First-principles data

| Crystal | Space group | Case | Functional | Remark | Energy of formation [eV/atom] | experiment |
|---|---|---|---|---|---|---|
| monoclinic Cu2SiS3 | - | - | r²SCAN | doubtful: it includes the strain energy of another functional's geometry | -0.6 | - |
| orthorhombic SrCuO2 | - | - | HSE06 | doubtful: it includes the strain energy of another functional's geometry | -1.7 | - |
| Mg2ZrTiO6 (magnesium zirconium titanium oxide) | R3, No. 146 | periodic 1/1 multilayer | r²SCAN | - | -3.3 | - |
| MnNiS2 (manganese nickel sulfide) | P-4m2, No. 115 | - | optPBE-vdW | - | -0.6 | - |
| U-Co-Pt-Sn compound UCo2Pt2Sn | Imm2, No. 44 | periodic 1/1 multilayer | PET-OMat-S (machine-learned potential) | - | -0.3 | - |
| B1 niobium(IV) carbide | - | - | r²SCAN | - | -0.7 | formation enthalpy = -138.9 kJ/mol (298 K) |
| Ti-W-Co-Ag compound TiWCoAg | Pm, No. 6 | - | r²SCAN | - | 0.2 | - |
| Ir-Cd compound IrCd4 | Ccce, No. 68 | - | PBEsol | - | 0.2 | - |
| Sc3InS6 | R3 | - | LDA | doubtful: it includes the strain energy of another functional's geometry | -1.7 | - |
| TiW2N (titanium tungsten nitride) | P4/nmm, No. 129 | - | HSE06 | doubtful: the cell isn't fully relaxed | -0.7 | - |
| Y3ZrIr4 | P4/mmm | - | PET-OMAD-S (machine-learned potential) | - | -0.8 | - |
| PNBrCl | Cm, No. 8 | periodic 1/1 multilayer | r2SCAN+D3(BJ) | - | -0.7 | - |
| VCrW6 | Pmmn | 2 + 2 superlattice | SevenNet-0 (machine-learned potential) | - | -0.1 | - |
| Ti6SnGeN2 | Amm2 | 1 + 1 superlattice | OFR2 | doubtful: it includes the strain energy of another functional's geometry | -1.2 | - |
| Y-Sc-Au-Cd compound YScAu2Cd2 | P4mm, No. 99 | periodic 4/4 multilayer | r²SCAN | - | -0.6 | - |
| CrMoP2 (chromium molybdenum phosphide) | P-3m1, No. 164 | periodic 3/3 multilayer | r2SCAN-L | - | -0.5 | - |